Computed values

clean rutile TiO$_{2}$(110), surface O atom (bonded to 2 Ti, and to Ti of the adsorbate; level with the adsorbate-free surface's top heavy atom; one of 2 alike) beside the adsorbed product of the step TiCl4 → TiCl3* + Cl*, adsorbed at an areal density of 0.87/nm² by r2SCAN ΔSCF on r2SCAN+rVV10 geometries (remark: its lab check passed, but had no case like this; the product may have lower forms) → O 1s binding energy (referenced to the vacuum level of the adsorbate-free surface, calibrated to one measured line) 535.94 eV, O 1s CLS relative to the substrate component -0.12 eV, initial-state part of BE(O 1s) − BE(substrate O 1s) -0.14 eV, final-state component of the O 1s CLS (referenced to the substrate line) 0.02 eV
bixbyite (Ia-3) In$_{2}$O$_{3}$ with a hydroxylated (111) face carrying bridging OH at an areal density of 3.4 nm⁻², O atom (in C5HF6O2; bonded to C, and to In of the surface; accepting an H bond from O; one of 2 alike) of reacted hexafluoroacetylacetone (enol) (split into C5HF6O2 (on In) and H (on O)), adsorbed at an areal density of 0.56/nm² by r2SCAN ΔSCF on r2SCAN+rVV10 geometries (remark: its lab check passed, but had no case like this; other products may be lower) → O 1s binding energy (referenced to the vacuum level of the adsorbate-free surface, calibrated to one measured line) 536.41 eV, O 1s CLS relative to the substrate component 2.54 eV, initial-state part of BE(O 1s) − BE(substrate O 1s) 1.56 eV, final-state component of the O 1s CLS (referenced to the substrate line) 0.98 eV
HfO$_{2}$ (amorphous, 6.7 surface F per nm²), O atom (bonded to C, and to Hf of the surface; accepting an H bond from O) of intact adsorbed acetylacetone (enol), adsorbed at an areal density of 0.84/nm² by PBEsol ΔSCF on r2SCAN+rVV10 geometries (remark: its lab check passed, but had no case like this; one small patch, and a learned potential made the glass; the surface is metastable, as it has a lower form) → O 1s binding energy (referenced to the vacuum level of the adsorbate-free surface, calibrated to one measured line) 538.41 eV, O 1s CLS relative to the substrate component 2.63 eV
W(110)/amorphous HfO$_{2}$/W(110) with an excess of 6.2 O atoms nm⁻², added O atom (bonded to 3 W at 2.11 to 2.26 Å and 2 Hf at 2.41 to 2.43 Å; 1.4 Å outside the electrode's outer plane) at interstitial O (1.4 Å outside the electrode's outer plane) in a stack by r2SCAN ΔSCF (remark: atoms' shifts narrowly missed their lab check; one small model of the interface; the stack has a lower, rebuilt form; the oxide's binding energies are probably too high) → O 1s BE (vs. E$_{F}$, calibrated to one measured line) 531.16 eV
hydroxylated wurtzite ZnO(0001) (5.6 bridging OH/nm²), surface O atom (bonded to H and Zn, and to In of the adsorbate; donating an H bond to O; 0.6 Å above the adsorbate-free surface's top heavy atom) beside the adsorbed product of the step O-H* + InMe2(dmp) → O-InMe(dmp)* + CH4 (dmp = 3-dimethylaminopropyl), adsorbed at an areal density of 0.92/nm² by r2SCAN ΔSCF on r2SCAN+rVV10 geometries (remark: its lab check passed, but had no case like this; the slab has an unscreened polarization field; the slab's own field lowers the top's lines by roughly 0.2 eV against the substrate's; the product may have lower forms) → O 1s binding energy (referenced to the vacuum level of the adsorbate-free surface, calibrated to one measured line) 534.15 eV, O 1s CLS relative to the substrate component 0.87 eV, initial-state part of BE(O 1s) − BE(substrate O 1s) -0.09 eV
hydroxylated rutile SnO$_{2}$(110), 4.7 OH_t and 4.7 OH_b per nm², surface O atom (bonded to H and Sn, and to In of the adsorbate; donating an H bond to O; 0.1 Å above the adsorbate-free surface's top heavy atom) beside the adsorbed product of the step O-H* + InMe3 → O-InMe2* + CH4, adsorbed at an areal density of 0.78/nm² by r2SCAN ΔSCF on r2SCAN+rVV10 geometries (remark: its lab check passed, but had no case like this; the product may have lower forms) → O 1s binding energy (referenced to the vacuum level of the adsorbate-free surface, calibrated to one measured line) 537.10 eV, O 1s CLS relative to the substrate component 1.10 eV, initial-state part of BE(O 1s) − BE(substrate O 1s) 0.19 eV, final-state component of the O 1s CLS (referenced to the substrate line) 0.91 eV
clean Cu$_{2}$O(111), O atom (in C2F3O2; bonded to C; accepting an H bond from O) of reacted CF3COOH (split into C2F3O2 (on Cu) and H (on O)), adsorbed at an areal density of 0.81/nm² by r2SCAN ΔSCF on r2SCAN+rVV10 geometries (remark: its lab check passed, but had no case like this; another termination may be more stable; the surface is metastable, as it has a lower form; includes a rearrangement of the slab; other products may be lower; less sure, as electrons probably drifted into a level that the hole pulls down) → O 1s binding energy (referenced to the vacuum level of the adsorbate-free surface, calibrated to one measured line) 537.04 eV, O 1s CLS relative to the substrate component 1.31 eV, final-state component of the O 1s CLS (referenced to the substrate line) 1.89 eV
Si(100)-(2×1):Cl with Cl–Si–Si–Cl dimers, O atom (bonded to 2 Si of the surface) of reacted SOCl2 (split into Cl2S (with no bond to the surface) and O (on Si)), adsorbed at an areal density of 0.85/nm² by HSE06 ΔSCF on r2SCAN+rVV10 geometries (remark: its lab check passed, but had no case like this; other products may be lower) → O 1s binding energy (referenced to the vacuum level of the adsorbate-free surface, calibrated to one measured line) 536.99 eV
metal-insulator-metal stack (amorphous HfO$_{2}$, TaN(001) electrodes, O excess of 4.8 atoms/nm²), added O atom (bonded to 4 Ta at 1.99 to 2.07 Å; 3.2 Å into the electrode from the electrode's outer plane) at interstitial O (3.2 Å into the electrode from the electrode's outer plane) in a stack by PBEsol ΔSCF on r2SCAN geometries (remark: atoms' shifts narrowly missed their lab check; one small model of the interface; the stack has a lower, rebuilt form; includes a wider rearrangement of the stack) → O 1s BE (vs. E$_{F}$, calibrated to one measured line) 531.72 eV
α-cristobalite SiO2(101) with 4.9 single silanols per nm², surface O atom (bonded to Si, and to V of the adsorbate; 0.4 Å below the adsorbate-free surface's top heavy atom) beside the adsorbed product of the step O-VCl3* + H2O + H2O → O-VCl2(OH)* + HCl + H2O (earlier: VCl4 binds at O-H and loses Cl as HCl), coverage 0.61 per nm² by PBEsol ΔSCF on r2SCAN+rVV10 geometries (remark: its lab check passed, but had no case like this; the product may have lower forms) → O 1s binding energy (referenced to the vacuum level of the adsorbate-free surface, calibrated to one measured line) 537.75 eV, O 1s CLS relative to the substrate component -0.19 eV
hydroxyl-covered monoclinic ZrO$_{2}$($\bar{1}$11) with a bridging OH density of 4.5 × 10¹⁴ cm⁻², surface O atom (bonded to H and Zr, and to C of the adsorbate; 0.8 Å above the adsorbate-free surface's top heavy atom) beside intact adsorbed butanal, adsorbed at an areal density of 0.75/nm² by HSE06 ΔSCF on r2SCAN+rVV10 geometries (remark: its lab check passed, but had no case like this; a bond of the surface opens) → O 1s binding energy (referenced to the vacuum level of the adsorbate-free surface, calibrated to one measured line) 537.65 eV, O 1s CLS relative to the substrate component 3.01 eV
amorphous SiO2 between TiN(001) electrodes with 1.7 more O per nm², O atom (bonded to 1 Si at 1.61 Å and 1 Ti at 1.96 Å with an angle of 130°; 2.4 Å from the defect's centre; 2.0 Å into the amorphous SiO2 from the electrode's outer plane) at an O vacancy (2.0 Å into the amorphous SiO2 from the electrode's outer plane) in a stack by LAK ΔSCF on r2SCAN geometries (remark: atoms' shifts narrowly missed their lab check; one small model of the interface; the oxide's binding energies are probably too high) → O 1s BE (vs. E$_{F}$, calibrated to one measured line) 530.65 eV